{"formula": "InCu2Sn4 intermetallic", "sg": "No. 166", "xc": "SevenNet-0 (machine-learned potential)", "atomic volume [Å³ per atom]": 23.8}